Simulation summary

formula	space group	system	method	ion-clamped dielectric constant within the independent-particle approximation (IPA)
YBiO2I2	P4mm	gap: HSE06, wavelength: 775, thickness: 500	r2SCAN with independent particles and HSE06's gap	5.72
Pd3BrCl5	P-1	gap: HSE06, wavelength: 2000, thickness: 500	r2SCAN+rVV10 with independent particles and HSE06's gap	4.77
ordered RbNa0.5Li0.5Te	P-4m2	gap: HSE06, wavelength: 589, thickness: 500	r2SCAN+rVV10 with independent particles and HSE06's gap	4.23
RbAu2Br6Cl	Cc	gap: HSE06, wavelength: 589, thickness: 500	r2SCAN+rVV10 with independent particles and HSE06's gap	5.68
Ba2CrRuO6	Fm-3m	gap: own, wavelength: 589, thickness: 500	r2SCAN+U with independent particles and r2SCAN+U's gap	8.35
MnHfF6	Pmn21	gap: HSE06, wavelength: 589, thickness: 500	r2SCAN+U with independent particles and HSE06's gap	2.58
CsAuSe3	C2/c	gap: HSE06, wavelength: 589, thickness: 500	r2SCAN+rVV10 with independent particles and HSE06's gap	6.89
Ag3NbSe4	P-43m	gap: HSE06, wavelength: 589, thickness: 500	r2SCAN+rVV10 with independent particles and HSE06's gap	6.26
SrCaSi	Pnma	gap: HSE06, wavelength: 589, thickness: 500	r2SCAN with independent particles and HSE06's gap	12.29
HfSnSeS2	Pnma	gap: HSE06, wavelength: 589, thickness: 500	r2SCAN+rVV10 with independent particles and HSE06's gap	8.77
KFeO2	Pna21	gap: own, wavelength: 589, thickness: 500	r2SCAN+U with independent particles and r2SCAN+U's gap	3.65
CrVO4	I41md	gap: HSE06, wavelength: 589, thickness: 500	r2SCAN+U with independent particles and HSE06's gap	9.32
RbInH2	Cmcm	gap: HSE06, wavelength: 589, thickness: 500	r2SCAN with independent particles and HSE06's gap	5.37
Bi2O2(SeO3)	Cc	gap: HSE06, wavelength: 589, thickness: 500	r2SCAN+rVV10 with independent particles and HSE06's gap	5.37
Na2PdBr5	P-1	gap: HSE06, wavelength: 589, thickness: 500	r2SCAN+rVV10 with independent particles and HSE06's gap	8.83
LiLuOF2	P21/c	gap: HSE06, wavelength: 589, thickness: 500	r2SCAN with independent particles and HSE06's gap	2.74
Li2Sn3O7	C2/m	gap: HSE06, wavelength: 589, thickness: 500	r2SCAN+rVV10 with independent particles and HSE06's gap	3.41
Cs2InAlH6	C2/m	gap: HSE06, wavelength: 589, thickness: 500	r2SCAN with independent particles and HSE06's gap	3.97
MgIn2SiP4	Pmn21	gap: HSE06, wavelength: 589, thickness: 500	r2SCAN with independent particles and HSE06's gap	8.22
SrCuSF	P4/nmm	gap: HSE06, wavelength: 589, thickness: 500	r2SCAN+rVV10 with independent particles and HSE06's gap	4.89
ordered In0.75Al0.25As0.5P0.5	Pmc21	gap: HSE06, wavelength: 589, thickness: 500	r2SCAN+rVV10 with independent particles and HSE06's gap	9.20
NaTbS2	R-3m	gap: HSE06, wavelength: 589, thickness: 500	PBE with independent particles and HSE06's gap	5.30
As2O3	Fdd2	gap: HSE06, wavelength: 589, thickness: 500	r2SCAN+rVV10 with independent particles and HSE06's gap	3.35
K2FeAuF6	Fm-3m	gap: HSE06, wavelength: 589, thickness: 500	r2SCAN+U with independent particles and HSE06's gap	2.73